DFT results

LAK on r2SCAN geometries predicts that F-43m GaAs containing 3.4×10²⁰ cm⁻³ of Si_As defects (1.56% of As sites) (periodic array of neutral dopants, at the undoped r2SCAN lattice, no spin-orbit coupling) (remark: not checked against measurements) has a free holes per dopant of 1. r²SCAN gives F-43m GaAs containing 6.9×10²⁰ cm⁻³ of C_As defects (3.12% of As sites) (periodic array of neutral dopants, at the undoped r2SCAN lattice, no spin-orbit coupling) (remark: not checked against measurements) a free holes per dopant of 1. r2SCAN on r2SCAN+rVV10 geometries gives 2H-WS₂ (P63/mmc) with a substitutional Nb_W density of 3.7×10²⁰ cm⁻³ (2% of the W sublattice) (bulk layered crystal, periodic array of neutral dopants, at the undoped r2SCAN+rVV10 lattice, no spin-orbit coupling) (remark: not checked against measurements) a free holes per dopant of 1. r²SCAN predicts that Zn-doped GaAs (F-43m, 6.25% of Ga sites substituted, 1.4×10²¹ cm⁻³) (periodic array of neutral dopants, at the undoped r2SCAN lattice, no spin-orbit coupling) (remark: not checked against measurements) has a free holes per dopant of 1. LAK on r2SCAN+rVV10 geometries gives 2H-MoTe₂ (P63/mmc) with a substitutional As_Te density of 5.4×10²⁰ cm⁻³ (2.08% of the Te sublattice) (bulk layered crystal, periodic array of neutral dopants, at the undoped r2SCAN+rVV10 lattice, no spin-orbit coupling) (remark: not checked against measurements) a free holes per dopant of 1. TASK on r2SCAN+rVV10 geometries gives 2H-MoS₂ (P63/mmc) with a substitutional As_S density of 7.7×10²⁰ cm⁻³ (2.08% of the S sublattice) (bulk layered crystal, periodic array of neutral dopants, at the undoped r2SCAN+rVV10 lattice, no spin-orbit coupling) (remark: not checked against measurements) a free holes per dopant of 1. LAK on r2SCAN geometries gives 3C-SiC (F-43m) with Al on 0.926% of the Si sites (4.5×10²⁰ cm⁻³) (periodic array of neutral dopants, at the undoped r2SCAN lattice, no spin-orbit coupling) (remark: not checked against measurements) a free holes per dopant of 1. LAK on r2SCAN geometries gives Al-substituted Si₃Ge (P-4m2, 0.694% of Si atoms replaced, dopant density 2.5×10²⁰ cm⁻³) (ordered alloy, periodic array of neutral dopants, site beside 2 Si and 2 Ge, at the undoped r2SCAN lattice, site symmetry mm2, no spin-orbit coupling) (remark: not checked against measurements; another form is close in energy, and other methods may prefer it) a free holes per dopant of 1. LAK on r2SCAN+rVV10 geometries predicts that 2H-WS2 (P63/mmc) with Nb on 3.12% of the W sites (5.7×10²⁰ cm⁻³) (bulk layered crystal, periodic array of neutral dopants, at the undoped r2SCAN+rVV10 lattice, no spin-orbit coupling) (remark: not checked against measurements) has a free holes per dopant of 1. LAK on r2SCAN geometries gives 3C-SiC (F-43m) with Al on 3.7% of the Si sites (1.8×10²¹ cm⁻³) (periodic array of neutral dopants, at the undoped r2SCAN lattice, no spin-orbit coupling) (remark: not checked against measurements) a free holes per dopant of 1. LAK on r2SCAN geometries gives Ge (Fd-3m) with Tl on 0.781% of the Ge sites (3.4×10²⁰ cm⁻³) (periodic array of neutral dopants, at the undoped r2SCAN lattice, no spin-orbit coupling, conduction band edge taken at L) (remark: not checked against measurements) a free holes per dopant of 1. r²SCAN predicts that 3C-SiC (F-43m) with B on 0.926% of the Si sites (4.5×10²⁰ cm⁻³) (periodic array of neutral dopants, at the undoped r2SCAN lattice, no spin-orbit coupling) (remark: not checked against measurements) has a free holes per dopant of 1. HSE06 on r2SCAN geometries predicts that 1.85 at.% Al-substituted Si (Fd-3m, impurity density 9.2×10²⁰ cm⁻³) (periodic array of neutral dopants, at the undoped r2SCAN lattice, no spin-orbit coupling) (remark: not checked against measurements) has a free holes per dopant of 1 and a theoretical intrinsic band gap of the host material of 1.149 eV. TASK on r2SCAN geometries gives F-43m InAs containing 5.6×10²⁰ cm⁻³ of Si_As defects (3.12% of As sites) (periodic array of neutral dopants, at the undoped r2SCAN+rVV10 lattice, no spin-orbit coupling) (remark: not checked against measurements) a free holes per dopant of 1. HSE06 on r2SCAN geometries predicts that F-43m GaAs containing 8.1×10²⁰ cm⁻³ of Si_As defects (3.7% of As sites) (periodic array of neutral dopants, at the undoped r2SCAN lattice, no spin-orbit coupling) (remark: not checked against measurements) has a free holes per dopant of 1 and a theoretical intrinsic band gap of the host material of 1.318 eV. LAK on r2SCAN geometries predicts that SiGe (F-43m) with In on 3.12% of the Ge sites (7.3×10²⁰ cm⁻³) (ordered alloy, periodic array of neutral dopants, at the undoped r2SCAN lattice, no spin-orbit coupling) (remark: not checked against measurements) has a free holes per dopant of 1. LAK on r2SCAN geometries predicts that F-43m SiGe containing 8.7×10²⁰ cm⁻³ of In_Si defects (3.7% of Si sites) (ordered alloy, periodic array of neutral dopants, at the undoped r2SCAN lattice, no spin-orbit coupling) (remark: not checked against measurements) has a free holes per dopant of 1. TASK on r2SCAN geometries predicts that Si3Ge (P-4m2) with In on 2.08% of the Si sites (7.5×10²⁰ cm⁻³) (ordered alloy, periodic array of neutral dopants, site beside 2 Si and 2 Ge, at the undoped r2SCAN lattice, site symmetry mm2, no spin-orbit coupling) (remark: not checked against measurements; another form is close in energy, and other methods may prefer it) has a free holes per dopant of 1. TASK on r2SCAN geometries predicts that 4H-SiC (P63mc) with B on 0.781% of the Si sites (3.8×10²⁰ cm⁻³) (periodic array of neutral dopants, site beside 4 C (hexagonal), at the undoped r2SCAN lattice, site symmetry 3m, no spin-orbit coupling) (remark: not checked against measurements; another form is close in energy, and other methods may prefer it) has a free holes per dopant of 1. HSE06 on r2SCAN geometries predicts that Si3Ge (P-4m2) with Al on 3.12% of the Ge sites (3.8×10²⁰ cm⁻³) (ordered alloy, periodic array of neutral dopants, at the undoped r2SCAN lattice, no spin-orbit coupling) (remark: not checked against measurements) has a free holes per dopant of 1 and a theoretical intrinsic band gap of the host material of 0.905 eV. HSE06 on r2SCAN geometries gives GaN (P63mc) with Mg on 6.25% of the Ga sites (2.7×10²¹ cm⁻³) (periodic array of neutral dopants, at the undoped r2SCAN lattice, no spin-orbit coupling) (remark: not checked against measurements) a free holes per dopant of 1 and a theoretical intrinsic band gap of the host material of 3.199 eV. LAK on r2SCAN geometries gives Al-substituted Si₃Ge (P-4m2, 2.08% of Ge atoms replaced, dopant density 2.5×10²⁰ cm⁻³) (ordered alloy, periodic array of neutral dopants, at the undoped r2SCAN lattice, no spin-orbit coupling) (remark: not checked against measurements) a free holes per dopant of 1. r²SCAN gives F-43m SiGe containing 2.2×10²⁰ cm⁻³ of Ga_Ge defects (0.926% of Ge sites) (ordered alloy, periodic array of neutral dopants, at the undoped r2SCAN lattice, no spin-orbit coupling) (remark: not checked against measurements) a free holes per dopant of 1. r²SCAN predicts that Si3Ge (P-4m2) with Ga on 12.5% of the Ge sites (1.5×10²¹ cm⁻³) (ordered alloy, periodic array of neutral dopants, at the undoped r2SCAN lattice, no spin-orbit coupling) (remark: not checked against measurements) has a free holes per dopant of 1.